Task: estimate the DFT-r2SCAN result for Fe$_{5}$NiPt$_{4}$ in Pmmm.
Answer: log moment slope with log volume 0.38 and hydrostatic bulk modulus 213 GPa